Compound, Space group, System, Theory, Remark, Result
CuZn2GaTe4, I-42m, electrons, r2SCAN+SOC, "The undoped crystal's own electrons and holes change the coefficient by 10 μV/K or more up to 10¹⁸ per cm³ at 900 K, and the second set's often at heavier doping and lower temperature too. Those values hang on the gap, and on giving electrons and holes the same relaxation time. r2SCAN usually makes a gap too narrow. HSE06 gives these bands a gap of 1.54 eV", 900 K Seebeck coefficient when doped to 1e+18 carriers per cubic centimeter -567 μV K⁻¹; 900 K Seebeck coefficient when doped to 1e+19 carriers per cubic centimeter -384 μV K⁻¹; 900 K Seebeck coefficient when doped to 1e+20 carriers per cubic centimeter -207 μV K⁻¹; 900 K Seebeck coefficient when doped to 1e+21 carriers per cubic centimeter -89 μV K⁻¹
CaZn₂As₂, "P-3m1, trigonal", electrons in the conduction band, HSE06+SOC, -, 900 K Seebeck coefficient when doped to 1e+18 carriers per cubic centimeter -654 μV K⁻¹; 900 K Seebeck coefficient when doped to 1e+19 carriers per cubic centimeter -457 μV K⁻¹; 900 K Seebeck coefficient when doped to 1e+20 carriers per cubic centimeter -263 μV K⁻¹; 900 K Seebeck coefficient when doped to 1e+21 carriers per cubic centimeter -97 μV K⁻¹
Ca₅Ga₂Sb₆, "Pbam, orthorhombic", hole carriers, r2SCAN+SOC, "The undoped crystal's own electrons and holes change the coefficient by 10 μV/K or more up to 10¹⁹ per cm³ at 300 K, up to 10²⁰ at 600 K and up to 10²⁰ at 900 K, and the second set's often at heavier doping and lower temperature too. Those values, of which some even have their sign reversed, hang on the gap, and on giving electrons and holes the same relaxation time. r2SCAN usually makes a gap too narrow. HSE06 gives these bands a gap of 0.30 eV", 900 K Seebeck coefficient when doped to 1e+18 carriers per cubic centimeter -10 μV K⁻¹; 900 K Seebeck coefficient when doped to 1e+19 carriers per cubic centimeter 2 μV K⁻¹; 900 K Seebeck coefficient when doped to 1e+20 carriers per cubic centimeter 95 μV K⁻¹; 900 K Seebeck coefficient when doped to 1e+21 carriers per cubic centimeter 38 μV K⁻¹
BaWN₃, "C2/m, monoclinic", electrons in the conduction band, HSE06+SOC, -, 900 K Seebeck coefficient when doped to 1e+18 carriers per cubic centimeter -785 μV K⁻¹; 900 K Seebeck coefficient when doped to 1e+19 carriers per cubic centimeter -587 μV K⁻¹; 900 K Seebeck coefficient when doped to 1e+20 carriers per cubic centimeter -388 μV K⁻¹; 900 K Seebeck coefficient when doped to 1e+21 carriers per cubic centimeter -190 μV K⁻¹
double perovskite strontium yttrium niobate, -, hole carriers, HSE06+SOC, "The holes are so heavy that they may hop rather than move in bands, which the calculation assumes", 900 K Seebeck coefficient when doped to 1e+18 carriers per cubic centimeter 911 μV K⁻¹; 900 K Seebeck coefficient when doped to 1e+19 carriers per cubic centimeter 713 μV K⁻¹; 900 K Seebeck coefficient when doped to 1e+20 carriers per cubic centimeter 514 μV K⁻¹; 900 K Seebeck coefficient when doped to 1e+21 carriers per cubic centimeter 317 μV K⁻¹
Ca2PO3N, Pnma, holes, HSE06+SOC, -, 900 K Seebeck coefficient when doped to 1e+18 carriers per cubic centimeter 724 μV K⁻¹; 900 K Seebeck coefficient when doped to 1e+19 carriers per cubic centimeter 526 μV K⁻¹; 900 K Seebeck coefficient when doped to 1e+20 carriers per cubic centimeter 330 μV K⁻¹; 900 K Seebeck coefficient when doped to 1e+21 carriers per cubic centimeter 149 μV K⁻¹
Ba₃Ti₂O₇, "Fmm2, orthorhombic", hole carriers, r2SCAN+SOC, "The holes are so heavy that they may hop rather than move in bands, which the calculation assumes", 900 K Seebeck coefficient when doped to 1e+18 carriers per cubic centimeter 874 μV K⁻¹; 900 K Seebeck coefficient when doped to 1e+19 carriers per cubic centimeter 675 μV K⁻¹; 900 K Seebeck coefficient when doped to 1e+20 carriers per cubic centimeter 477 μV K⁻¹; 900 K Seebeck coefficient when doped to 1e+21 carriers per cubic centimeter 278 μV K⁻¹
MgPd₂PtO₆, "Cmmm, orthorhombic", hole carriers, HSE06+SOC, -, 900 K Seebeck coefficient when doped to 1e+18 carriers per cubic centimeter 160 μV K⁻¹; 900 K Seebeck coefficient when doped to 1e+19 carriers per cubic centimeter 189 μV K⁻¹; 900 K Seebeck coefficient when doped to 1e+20 carriers per cubic centimeter 268 μV K⁻¹; 900 K Seebeck coefficient when doped to 1e+21 carriers per cubic centimeter 118 μV K⁻¹
anti-Ruddlesden–Popper Ba₄As₂O, -, electrons in the conduction band, r2SCAN+SOC, "The undoped crystal's own electrons and holes change the coefficient by 10 μV/K or more up to 10¹⁸ per cm³ at 900 K, and the second set's often at heavier doping and lower temperature too. Those values hang on the gap, and on giving electrons and holes the same relaxation time. r2SCAN usually makes a gap too narrow. HSE06 gives these bands a gap of 1.13 eV", 900 K Seebeck coefficient when doped to 1e+18 carriers per cubic centimeter -478 μV K⁻¹; 900 K Seebeck coefficient when doped to 1e+19 carriers per cubic centimeter -309 μV K⁻¹; 900 K Seebeck coefficient when doped to 1e+20 carriers per cubic centimeter -140 μV K⁻¹
La3Ta2N5Se2, I4/mmm, holes, HSE06+SOC, -, 900 K Seebeck coefficient when doped to 1e+18 carriers per cubic centimeter 127 μV K⁻¹; 900 K Seebeck coefficient when doped to 1e+19 carriers per cubic centimeter 405 μV K⁻¹; 900 K Seebeck coefficient when doped to 1e+20 carriers per cubic centimeter 231 μV K⁻¹; 900 K Seebeck coefficient when doped to 1e+21 carriers per cubic centimeter 105 μV K⁻¹
Na2Ba2B10O17(OH)2, C2, electrons, r2SCAN+SOC, -, 900 K Seebeck coefficient when doped to 1e+18 carriers per cubic centimeter -582 μV K⁻¹; 900 K Seebeck coefficient when doped to 1e+19 carriers per cubic centimeter -384 μV K⁻¹; 900 K Seebeck coefficient when doped to 1e+20 carriers per cubic centimeter -195 μV K⁻¹; 900 K Seebeck coefficient when doped to 1e+21 carriers per cubic centimeter -54 μV K⁻¹
cobalt diphosphide, "P2₁/c, monoclinic", electrons in the conduction band, r2SCAN+SOC, "The undoped crystal's own electrons and holes change the coefficient by 10 μV/K or more up to 10¹⁹ per cm³ at 600 K and up to 10²⁰ at 900 K, and the second set's often at heavier doping and lower temperature too. Those values, of which some even have their sign reversed, hang on the gap, and on giving electrons and holes the same relaxation time. r2SCAN usually makes a gap too narrow. HSE06 gives these bands a gap of 0.77 eV", 900 K Seebeck coefficient when doped to 1e+18 carriers per cubic centimeter 31 μV K⁻¹; 900 K Seebeck coefficient when doped to 1e+19 carriers per cubic centimeter -98 μV K⁻¹; 900 K Seebeck coefficient when doped to 1e+20 carriers per cubic centimeter -383 μV K⁻¹; 900 K Seebeck coefficient when doped to 1e+21 carriers per cubic centimeter -217 μV K⁻¹
Ag2Sc2ZrS6, P-31m, electrons, HSE06+SOC, -, 900 K Seebeck coefficient when doped to 1e+18 carriers per cubic centimeter -709 μV K⁻¹; 900 K Seebeck coefficient when doped to 1e+19 carriers per cubic centimeter -511 μV K⁻¹; 900 K Seebeck coefficient when doped to 1e+20 carriers per cubic centimeter -315 μV K⁻¹; 900 K Seebeck coefficient when doped to 1e+21 carriers per cubic centimeter -137 μV K⁻¹
zircon erbium vanadate, -, electrons in the conduction band, HSE06, -, 900 K Seebeck coefficient when doped to 1e+18 carriers per cubic centimeter -654 μV K⁻¹; 900 K Seebeck coefficient when doped to 1e+19 carriers per cubic centimeter -456 μV K⁻¹; 900 K Seebeck coefficient when doped to 1e+20 carriers per cubic centimeter -262 μV K⁻¹; 900 K Seebeck coefficient when doped to 1e+21 carriers per cubic centimeter -99 μV K⁻¹
Rb₃IO₅, "Cmcm, orthorhombic", electrons in the conduction band, r2SCAN+SOC, -, 900 K Seebeck coefficient when doped to 1e+18 carriers per cubic centimeter -574 μV K⁻¹; 900 K Seebeck coefficient when doped to 1e+19 carriers per cubic centimeter -377 μV K⁻¹; 900 K Seebeck coefficient when doped to 1e+20 carriers per cubic centimeter -190 μV K⁻¹; 900 K Seebeck coefficient when doped to 1e+21 carriers per cubic centimeter -52 μV K⁻¹
spinel ZnGa2O4, Fd-3m, electrons, HSE06+SOC, -, 900 K Seebeck coefficient when doped to 1e+18 carriers per cubic centimeter -472 μV K⁻¹; 900 K Seebeck coefficient when doped to 1e+19 carriers per cubic centimeter -278 μV K⁻¹; 900 K Seebeck coefficient when doped to 1e+20 carriers per cubic centimeter -110 μV K⁻¹
CsCu₃O₂, "P-3m1, trigonal", hole carriers, r2SCAN+SOC, -, 900 K Seebeck coefficient when doped to 1e+18 carriers per cubic centimeter 762 μV K⁻¹; 900 K Seebeck coefficient when doped to 1e+19 carriers per cubic centimeter 563 μV K⁻¹; 900 K Seebeck coefficient when doped to 1e+20 carriers per cubic centimeter 366 μV K⁻¹; 900 K Seebeck coefficient when doped to 1e+21 carriers per cubic centimeter 177 μV K⁻¹
rock-salt NaCl, "Fm-3m, cubic", hole carriers, r2SCAN+SOC, -, 900 K Seebeck coefficient when doped to 1e+18 carriers per cubic centimeter 893 μV K⁻¹; 900 K Seebeck coefficient when doped to 1e+19 carriers per cubic centimeter 695 μV K⁻¹; 900 K Seebeck coefficient when doped to 1e+20 carriers per cubic centimeter 497 μV K⁻¹; 900 K Seebeck coefficient when doped to 1e+21 carriers per cubic centimeter 304 μV K⁻¹
molybdic oxide, "R3c, rhombohedral", hole carriers, r2SCAN+SOC, -, 900 K Seebeck coefficient when doped to 1e+18 carriers per cubic centimeter 891 μV K⁻¹; 900 K Seebeck coefficient when doped to 1e+19 carriers per cubic centimeter 692 μV K⁻¹; 900 K Seebeck coefficient when doped to 1e+20 carriers per cubic centimeter 494 μV K⁻¹; 900 K Seebeck coefficient when doped to 1e+21 carriers per cubic centimeter 294 μV K⁻¹
sulfuric anhydride, "P2₁/c, monoclinic", electrons in the conduction band, r2SCAN+SOC, -, 900 K Seebeck coefficient when doped to 1e+18 carriers per cubic centimeter -611 μV K⁻¹; 900 K Seebeck coefficient when doped to 1e+19 carriers per cubic centimeter -413 μV K⁻¹; 900 K Seebeck coefficient when doped to 1e+20 carriers per cubic centimeter -222 μV K⁻¹; 900 K Seebeck coefficient when doped to 1e+21 carriers per cubic centimeter -68 μV K⁻¹
Na₂AuAs, "Cmcm, orthorhombic", electrons in the conduction band, r2SCAN+SOC, "The undoped crystal's own electrons and holes change the coefficient by 10 μV/K or more up to 10¹⁸ per cm³ at 600 K and up to 10¹⁹ at 900 K, and the second set's often at heavier doping and lower temperature too. Those values hang on the gap, and on giving electrons and holes the same relaxation time. r2SCAN usually makes a gap too narrow. HSE06 gives these bands a gap of 0.69 eV", 900 K Seebeck coefficient when doped to 1e+18 carriers per cubic centimeter -127 μV K⁻¹; 900 K Seebeck coefficient when doped to 1e+19 carriers per cubic centimeter -244 μV K⁻¹; 900 K Seebeck coefficient when doped to 1e+20 carriers per cubic centimeter -173 μV K⁻¹
wurtzite boron monoarsenide, "P6₃mc, hexagonal", electrons in the conduction band, r2SCAN+SOC, -, 900 K Seebeck coefficient when doped to 1e+18 carriers per cubic centimeter -704 μV K⁻¹; 900 K Seebeck coefficient when doped to 1e+19 carriers per cubic centimeter -508 μV K⁻¹; 900 K Seebeck coefficient when doped to 1e+20 carriers per cubic centimeter -315 μV K⁻¹; 900 K Seebeck coefficient when doped to 1e+21 carriers per cubic centimeter -152 μV K⁻¹
BiIn₂GaS₆, "P2₁/m, monoclinic", hole carriers, r2SCAN+SOC, -, 900 K Seebeck coefficient when doped to 1e+18 carriers per cubic centimeter 776 μV K⁻¹; 900 K Seebeck coefficient when doped to 1e+19 carriers per cubic centimeter 578 μV K⁻¹; 900 K Seebeck coefficient when doped to 1e+20 carriers per cubic centimeter 380 μV K⁻¹; 900 K Seebeck coefficient when doped to 1e+21 carriers per cubic centimeter 186 μV K⁻¹
digallium tritelluride, "Imm2, orthorhombic", electrons in the conduction band, HSE06+SOC, -, 900 K Seebeck coefficient when doped to 1e+18 carriers per cubic centimeter -547 μV K⁻¹; 900 K Seebeck coefficient when doped to 1e+19 carriers per cubic centimeter -459 μV K⁻¹; 900 K Seebeck coefficient when doped to 1e+20 carriers per cubic centimeter -270 μV K⁻¹; 900 K Seebeck coefficient when doped to 1e+21 carriers per cubic centimeter -116 μV K⁻¹
Ag₂HgSnTe₂Se₂, "Fmm2, orthorhombic", electrons in the conduction band, r2SCAN+SOC, "The undoped crystal's own electrons and holes change the coefficient by 10 μV/K or more up to 10¹⁹ per cm³ at 300 K, up to 10¹⁹ at 600 K and up to 10²⁰ at 900 K, and the second set's often at heavier doping and lower temperature too. Those values hang on the overlap, and on giving electrons and holes the same relaxation time. r2SCAN can close a real gap. HSE06 gives these bands a gap of 0.12 eV", 900 K Seebeck coefficient when doped to 1e+18 carriers per cubic centimeter -40 μV K⁻¹; 900 K Seebeck coefficient when doped to 1e+19 carriers per cubic centimeter -54 μV K⁻¹; 900 K Seebeck coefficient when doped to 1e+20 carriers per cubic centimeter -110 μV K⁻¹
Sr₂PdO₃, "Immm, orthorhombic", electrons in the conduction band, HSE06+SOC, -, 900 K Seebeck coefficient when doped to 1e+18 carriers per cubic centimeter -708 μV K⁻¹; 900 K Seebeck coefficient when doped to 1e+19 carriers per cubic centimeter -509 μV K⁻¹; 900 K Seebeck coefficient when doped to 1e+20 carriers per cubic centimeter -311 μV K⁻¹; 900 K Seebeck coefficient when doped to 1e+21 carriers per cubic centimeter -118 μV K⁻¹
Bi2Sn3Te2S4, R-3m, electrons, HSE06+SOC, -, 900 K Seebeck coefficient when doped to 1e+18 carriers per cubic centimeter 4 μV K⁻¹; 900 K Seebeck coefficient when doped to 1e+19 carriers per cubic centimeter -40 μV K⁻¹; 900 K Seebeck coefficient when doped to 1e+20 carriers per cubic centimeter -127 μV K⁻¹
MgZn₂BeO₄, "I-42m, tetragonal", electrons in the conduction band, HSE06+SOC, -, 900 K Seebeck coefficient when doped to 1e+18 carriers per cubic centimeter -498 μV K⁻¹; 900 K Seebeck coefficient when doped to 1e+19 carriers per cubic centimeter -303 μV K⁻¹; 900 K Seebeck coefficient when doped to 1e+20 carriers per cubic centimeter -128 μV K⁻¹
BaSbF₅, "Pbcm, orthorhombic", hole carriers, HSE06+SOC, -, 900 K Seebeck coefficient when doped to 1e+18 carriers per cubic centimeter 751 μV K⁻¹; 900 K Seebeck coefficient when doped to 1e+19 carriers per cubic centimeter 552 μV K⁻¹; 900 K Seebeck coefficient when doped to 1e+20 carriers per cubic centimeter 355 μV K⁻¹; 900 K Seebeck coefficient when doped to 1e+21 carriers per cubic centimeter 169 μV K⁻¹
BaCaAs₂O₇, "P-1, triclinic", electrons in the conduction band, HSE06+SOC, -, 900 K Seebeck coefficient when doped to 1e+18 carriers per cubic centimeter -544 μV K⁻¹; 900 K Seebeck coefficient when doped to 1e+19 carriers per cubic centimeter -347 μV K⁻¹; 900 K Seebeck coefficient when doped to 1e+20 carriers per cubic centimeter -164 μV K⁻¹
KPO3NH3, P21/c, holes, HSE06+SOC, "The holes are so heavy that they may hop rather than move in bands, which the calculation assumes", 900 K Seebeck coefficient when doped to 1e+18 carriers per cubic centimeter 843 μV K⁻¹; 900 K Seebeck coefficient when doped to 1e+19 carriers per cubic centimeter 645 μV K⁻¹; 900 K Seebeck coefficient when doped to 1e+20 carriers per cubic centimeter 446 μV K⁻¹; 900 K Seebeck coefficient when doped to 1e+21 carriers per cubic centimeter 244 μV K⁻¹
AgAlSeS, "Cc, monoclinic", hole carriers, HSE06+SOC, -, 900 K Seebeck coefficient when doped to 1e+18 carriers per cubic centimeter 789 μV K⁻¹; 900 K Seebeck coefficient when doped to 1e+19 carriers per cubic centimeter 591 μV K⁻¹; 900 K Seebeck coefficient when doped to 1e+20 carriers per cubic centimeter 393 μV K⁻¹; 900 K Seebeck coefficient when doped to 1e+21 carriers per cubic centimeter 198 μV K⁻¹